Formula  Space group  Theory  Result
SbAs₃  No. 25  r²SCAN  electric field gradient (EFG) Vzz at antimony nuclei -6.18 ×10²¹ V/m²; quadrupole asymmetry parameter for antimony 0.58; absolute value of eQV_zz/h at the antimony nucleus 81.1 MHz; highest NQR transition frequency for Sb 23.0 MHz
Zn₄(C₂O₄)(PO₄)₂·2H₂O  No. 14  r2SCAN+rVV10  3p orbital population per P atom (occupied states) 1.0; mean energy of the filled phosphorus 3p states measured from the valence band edge -5.25 eV; 2p orbital population per O atom (occupied states) 5.0; mean energy of the filled oxygen 2p states measured from the valence band edge -3.45 eV
TiPt2Ga2  Pmmn  r²SCAN  average atomic basin volume of titanium from Bader analysis 9.9 Å³; average atomic basin volume of platinum from Bader analysis 22.8 Å³; average atomic basin volume of gallium from Bader analysis 14.0 Å³
Ba₂Ag₂Br  No. 166  r2SCAN+rVV10  real part of the dielectric function at 633 nm -2.5; imaginary part of the dielectric function at 633 nm 10
Ru₂NbAl  No. 123  r²SCAN  resistivity–mean free path product along the worst axis 38.5 ×10⁻¹⁶ Ω m²
Zr₂Ru₅AlSi₂  No. 127  r²SCAN  elastic stiffness constant C11 345 GPa; elastic stiffness constant C12 167 GPa; elastic stiffness constant C13 139 GPa; elastic stiffness constant C33 357 GPa; elastic stiffness constant C44 106 GPa; elastic stiffness constant C66 139 GPa
Y₈P₃Te₃S  No. 166  r2SCAN+rVV10  average imaginary part of the interband relative permittivity (800–2500 nm) 16
KMnO₂  No. 11  r2SCAN+U  calculated electronic band gap 2.54 eV